Computed values

We ran hybrid DFT (HSE06) on triclinic PbAg2CaSSe3 (P1) and found that its DOS near EF (about ±0.2 eV) is 0.353 states/eV per atom.
We ran optB88-vdW on trigonal Pt2TiSe3Te3 (P3m1) (in the unit cell of HfPt2Se3Te3) and found that its calculated electronic band gap is 0.00 eV.
When monoclinic Ga3In5P4As4 (Cm) (biaxially strained by +1% in the (010) plane) is calculated with hybrid DFT (HSE06), the calculated electronic band gap is 0.89 eV.
We ran PET-OMat-S (machine-learned potential) on orthorhombic Co3Ir (Imm2) and found that its formation energy is 0.01 eV per atom.